formula; space group; system; theory; remark; result
Al3Ir; P6_3/mmc, no. 194; -; RPBE on rescaled r²SCAN geometries; not checked against measurements; bulk ballistic conductance per unit area along [10-10] at 300 K 0.255 ×10¹⁵ S/m²
the reaction CHCHCCHCHCHO* + O* → CHCHCCHCHCO* + OH* on Rh(100); -; -; rev-vdW-DF2; -; "r(C···H) of the scissile bond in the transition structure 1.43 angstrom; H-O bond length in the transition state (forming bond) 1.21 angstrom; TS imaginary mode frequency with a frozen slab (absolute value) 1439 cm^-1; total net Bader charge of the adsorbed species in the TS geometry -1.39 e; E_ZPE(TS) − E_ZPE(IS) -0.11 eV"
H2O2* → OOH* + H* on Ir(111) precovered with 2.9 CH2CHCH2/nm²; -; supercell area of 1.03 nm²; harmonic transition-state theory on optB88-vdW//rev-vdW-DF2; "the same calculation in rev-vdW-DF2 missed its lab check on clean surfaces' barriers; an adsorbed state may be short-lived"; log10 kb (s⁻¹ per site, unit coverages) at 300 °C 6.7
amorphous ZrO2 on amorphous Al2O3; -; "Zr atom (bonded to 6 O at 2.00 to 2.40 Å and 1 Al at 3.20 Å; 2.0 Å from the defect's centre; 0.4 Å into the amorphous ZrO2 from the interface) at an O vacancy (charge +1; spin moment 1 μB; 0.5 Å into the amorphous Al2O3 from the interface) in a stack"; PBEsol ΔSCF on HSE06 geometries; "atoms' shifts narrowly missed their lab check; one small model of the interface; the mean of any spin-split line"; defect-induced shift in the Zr 3d binding energy of the same atom -0.20 eV
P21/c monoclinic ZrO2 in which N occupies 3.12% and H occupies 3.12% of the anion sites; -; Zr32O60N2H2 periodic cell, no epitaxial constraint, relaxed lattice; HSE06 on r²SCAN+rVV10 geometries; not checked against measurements; ΔE vs. Pca2_1 -74.6 meV per formula unit
sinoite (disilicon dinitride oxide); -; Mn_Si center, charge -1, spin 2, about C1 symmetry, nucleus: Si with 1 O at 1.63 Å and 3 N at 1.68 to 1.73 Å, 2.96 Å from the atom with the most spin; r²SCAN on HSE06 geometries; -; Voronoi atomic spin population ρ 0.011 electrons
P_Si at a Si dangling-bond site backed by three Si atoms near the Si(001)/Al2O3 interface; -; at a depth of 0.6 Å in Si, measured from interface 2 between its lower (001) face and Al2O3; HISS; "one site in one model; not checked against measurements"; passivation reaction energy (negative if exothermic) exchanging atoms with black P and Si (Fermi level at mid-gap of Si) -1.51 eV
aqueous HF + H3PO4 etch step that breaks the Si-N bond of the SiCN model cluster Si(CH3)(OH)2-NHSiH3; -; extra explicit H2O: 3, etchant: 1 mol/L, preassociated, mechanism: associative; ωB97M-V/SMD//B3LYP-D4; "this method missed its lab check; the change with temperature is unreliable; ωB97M-V's Si-N barriers are far below those from measured etch rates"; "effective activation Gibbs energy at 80 °C (maximum rise above the lowest preceding minimum, reactants included) 47.4 kJ/mol; log10 of the Eyring rate constant per bond (s⁻¹) at 80 °C and 1 M preassociated etchant 5.9; effective activation Gibbs energy at 160 °C (maximum rise above the lowest preceding minimum, reactants included) 65.2 kJ/mol; log10 of the Eyring rate constant per bond (s⁻¹) at 160 °C and 1 M preassociated etchant 5.1"
(100) surface of Si0.5Ge0.5 with each dimer capped by OH at silicon and H at germanium, the groups alternating sides along the row; -; Hf atom (bonded to 4 Cl, and to O of the surface) of intact adsorbed HfCl4, areal coverage of 0.82 per square nanometer; HSE06 ΔSCF on r²SCAN+rVV10 geometries; "not checked against measurements; one random arrangement of the alloy; less sure, as electrons probably drifted into a level that the hole pulls down; less sure for a transition metal in a compound"; Hf 4f7/2 core-level shift with respect to Hf bound to 4 Cl atoms in gaseous HfCl4 -1.99 eV
cuprite red copper oxide; -; nearest-neighbor Cl_O–Cl_O pair, charge -2, atom: Cu with 1 O at 2.09 Å and 6 Cu at 2.41 to 2.69 Å, bonded to the defect's own Cu; r2SCAN; -; "QTAIM atomic charge of Cu in the ground state 0.21 e; defect-induced change in the Bader charge on copper -0.34 e"
SiH2Cl2* → SiH2Cl* + Cl*, Co/Si-terminated CoSi(100), 2.6 acac nm⁻² precoverage; -; 1.56 nm² cell, acac: acetylacetonate; harmonic transition-state theory on rev-vdW-DF2; "this method missed its lab check on clean surfaces' barriers; the barrier may be too low, as DFT didn't follow the whole path"; "log10 kb (s⁻¹ per site, unit coverages) at 300 °C 0.9; log₁₀ of the reaction probability per gas-surface collision at 300 °C, without blocking by the layer -8.4"
Y atom inserted into amorphous Ta3N5; -; charge state +3, averaged over cells; r2SCAN; a learned potential made the glass; "Bader charge of Y at the highest-energy point of the migration path 2.06 e; saddle-point net spin moment for migration 0.0 μB; distance from Y to its nearest atom at the transition state of migration 2.16 angstrom; saddle-point strain energy of the amorphous network during migration 5.62 eV"